ruthenium monoaluminide (RuAl) (space group Pm-3m, #221), (201) face, unreconstructed, vicinal to Al-ended (100), lowest-energy edge termination in PBEsol at midway chemical potentials, whose least coordinated atom is Al with 6 neighbours, with 0.5 more Al atoms per period than the crystal and its terraces would have | DFT (PBEsol) (remark: not checked against measurements) | work function: 4.0 eV